Computed values

Formula	Symmetry	Case	Theory	Remark	Result
ordered Mg0.2Cd0.8Se0.2Te0.8	Cm, monoclinic	(010) facet, 4.5 Å thick film	PET-MAD-S 1.6 (machine-learned potential)	-	specific surface energy 0.27 J m⁻²
Cd2HgZn2S5	Cm	(010) surface, 6.0 Å film	HSEsol	-	calculated band-gap energy 2.63 eV
YScFe2CGe2	Cm	(010) surface, 9.6 Å film	r2SCAN meta-GGA	doubtful	net spin moment 0.26 Bohr magnetons per atom
Rh3Mn2Si	Cmmm, orthorhombic	(010) facet, 18.9 Å thick film	HSE06 hybrid DFT	-	net spin moment 1.61 Bohr magnetons per atom
Zn2InMg	P-1	-	HSE06 hybrid DFT	-	calculated band-gap energy 0.00 eV
BaMgBiH	P3m1	neutral H vacancy, 32-atom cell, from the pure elements	HSE06 hybrid DFT	doubtful: it includes the strain energy of another functional's geometry	defect formation enthalpy ΔHf 1.00 eV
Co2Cr	Cmcm, orthorhombic	(010) facet, 12.8 Å thick film	PBEsol+DMFT	-	largest paramagnetic-state d-shell local moment at long times 0.551 Bohr magnetons; largest instantaneous d-shell moment m_inst 2.188 Bohr magnetons; quasiparticle mass enhancement 1.667
ordered WS0.5Se0.5Te	P3m1, trigonal	neutral missing S atom, 24-atom cell, chemical potentials of the pure elements	HSE06 hybrid DFT	doubtful: it includes the strain energy of another functional's geometry	defect formation enthalpy ΔHf 3.96 eV
lautite (CuAsS)	Pnma, orthorhombic	Pb at the As position, 1 in every 16 substituted	HSE12s	-	near-Fermi-level density of states (DOS, window half-width ≈ 0.4 eV) 0.116 states/eV per atom
B2PSb	R3m, rhombohedral	(11-20) facet, 3.5 Å thick film	sX-LDA	-	ionization energy 5.87 eV
ordered YTa0.5Nb0.5N2O	Pm, monoclinic	-	DFT (PBEsol)	-	reciprocal of the direction-averaged inverse hole effective mass 0.909 m₀; shear modulus (VRH average) 68.35 GPa; VRH-averaged elastic modulus E 181.9 GPa; frequency of the highest optical mode at Γ in the computed cell 863.6 cm-1; enthalpy of mixing ΔH_mix from the Pmc21 end members YNbN2O and YTaN2O 0.446 meV per atom; VRH Poisson's ratio 0.331
Pd3S	Cmcm, orthorhombic	Sb at the Pd position (10-fold site), 2.08% Sb-doped	HSE06 hybrid DFT	doubtful: the average over energy may be far from the value at the Fermi level itself, and can even change the other way	near-Fermi-level density of states (DOS, window half-width ≈ 0.4 eV) 0.322 states/eV per atom
Zn3BeTe4	I-42m, tetragonal	-	HSE06 hybrid DFT	-	formation energy -0.58 eV/atom
NaH3N2C2O3	P2_1/m, monoclinic	P at the O position (site 1 of 3), 1 in every 12 substituted	DFT-LDA	-	cell spin magnetic moment 1 Bohr magnetons; max. atomic spin moment ms 0.941 Bohr magnetons
AlY3Se2	-	(001) surface slab, approximately 13 Å thick, indexed in the ordered unit cell, with Sc on the outermost Y sites	HSE06 hybrid DFT	-	near-Fermi-level density of states (DOS, window half-width ≈ 0.2 eV) 0.150 states/eV per atom
Mo2SSe2Te	Cm	sheet, 4 layers	r2SCAN+D3(BJ)	-	reciprocal of the direction-averaged inverse hole effective mass 1.044 m₀
ordered Cd0.75Hg0.25Te	Amm2, orthorhombic	Ga at the Hg position, 1 in every 4 substituted	r2SCAN+SOC	doubtful: it includes the strain energy of another functional's geometry	ΔE_sub 0.22 eV
BiSr4P2	I-42d, tetragonal	-	DFT-LDA	doubtful: it includes the strain energy of another functional's geometry	formation energy -0.99 eV/atom
Al4Co2Ru3Nb	P4mm, tetragonal	-	r2SCAN+rVV10	-	near-Fermi-level density of states (DOS, window half-width ≈ 0.4 eV) 0.553 states/eV per atom
Zn2CaP2	P-3m1, trigonal	(10-11) facet, 12.3 Å thick film	vdW-DF2	-	specific surface energy 0.91 J m⁻²
MnO	R-3m, rhombohedral	neutral missing Mn atom, -3.6% biaxial (0001) strain, 28-atom supercell, O-rich conditions	r2SCAN meta-GGA	doubtful: it includes the strain energy of another functional's geometry	defect formation enthalpy ΔHf -2.32 eV
Al3Ru4W	I4/mmm, tetragonal	(100) facet, 10.6 Å thick film	r2SCAN+SOC	-	near-Fermi-level density of states (DOS, window half-width ≈ 0.2 eV) 0.516 states/eV per atom
SnPtMg2	P4/mmm, tetragonal	(110) facet, 4.4 Å thick film	r2SCAN meta-GGA	-	specific surface energy 0.86 J m⁻²
SnInTe	-	nanosheet	r2SCAN meta-GGA	-	length of lattice vector a 4.475 Å; vertical height h between the lowest and highest atoms 9.225 Å